With r2SCAN+rVV10, we obtain for a shorted capacitor of polar (Pca21) ZrO2 (001) between W(110) electrodes (8 cation planes thick, bcc W strained to fit the film, abrupt single-domain model, polarization counted from cubic fluorite, with 1/2 N added for each outermost cation at its top interface, polarized away from the top interface, at the interface that the polarization points away from) (remark: not checked against measurements) a distance from the film's outermost cations to the electrode's first plane of 2.95 Å, a buckling of the electrode's first plane of 0.17 Å, a Bader charge of the nearer half of the electrode of 7.60 e/nm², a mean Bader charge of the film's outermost N of -1.41 e, a mean Bader charge of the film's outermost O of -1.23 e and a greatest height of the film's N beyond its outermost cations of 1.77 Å. Calculations on a C atom (in C4H10N; bonded to 3 H and C; one of 2 alike) of the adsorbed product of the step SiH2(NEt2)2 → SiH2(NEt2)* + NEt2* on bare TiN(100) (coverage 0.86 per nm²) with r2SCAN ΔSCF on r2SCAN+rVV10 geometries (remark: its lab check passed, but had no case like this; the program warned about the relaxation's electronic state; the product may have lower forms; the hole is probably overscreened in this small cell) yield a core-level C 1s binding energy (from the Fermi level, calibrated to one measured line) of 285.83 eV. Calculations on the complex between the products Re(NH2NH)F5 and HF of the gas-phase ReF6 + N2H4 protolysis (calculated as a doublet) with ωB97X-D3(BJ) (remark: spin-contaminated) yield a Re-F distance (bond that the reaction breaks) of 3.72 Å, a Re-F Mayer bond order (bond that the reaction breaks) of 0.03, a H-N distance (bond that the reaction breaks) of 2.70 Å, a H-N Mayer bond order (bond that the reaction breaks) of 0.00, a Re-N distance (bond that the reaction forms) of 2.00 Å and a Re-N Mayer bond order (bond that the reaction forms) of 0.98. Calculations on an O atom (bonded to 1 In and 2 Ga; 3.72 Å from the defect) (the higher in shift of 2 such) at interstitial H (charge -1; as a hydroxyl; nearest metals In at 2.4 Å, Ga at 2.6 Å, In at 2.8 Å, Ga at 3.1 Å and Ga at 3.3 Å) in amorphous InGaO_x (In/Ga = 1/1) with r2SCAN meta-GGA (remark: not checked against measurements; a learned potential made the glass; metals trap two of the electrons, and in HSE06 such forms are almost never as stable as charge +1; without the cell's charged background, about 0.2 eV higher per unit of positive charge; with the core hole its sign may differ) yield an initial-state O 1s binding-energy shift (relative to its element's mean in the defect-free film) of 0.33 eV and an initial-state O 1s binding-energy shift (relative to the same atom without the defect) of 0.09 eV.